Calculations on Pb$_\text{Zr}$ in ZrO$_2$ (#137) (1 in 8) with GW (G0W0 from r2SCAN) yield a computed widest gap in the density of states around E$_F$ of 4.014 eV and a computed E$_{LUMO}$ − E$_{HOMO}$ of 4.014 eV. In experiments on undoped ZrO2 (tetragonal, P42/nmc), the band gap is 5.8 eV.
With HSE06 hybrid DFT, we obtain for TiIrCuAl (#216) a computed band gap E$_g$ of 0.0 eV.
With HISS, we obtain for the (001) surface of KLiCu$_2$Cl$_4$ (#23) (12.0 Å film) an ionization potential of 6.9 eV.
Calculations on the (101) surface of W$_6$Mo (#139) (9.4 Å film) with MS-PBEl (remark: doubtful: it includes the strain energy of another functional's geometry) yield a specific surface energy of 4.1 J/m^2.